DFT results

Within GW (G0W0 from r2SCAN), KFeAlH6 (P312) is found to have a calculated minimum direct band gap of 2.741 eV.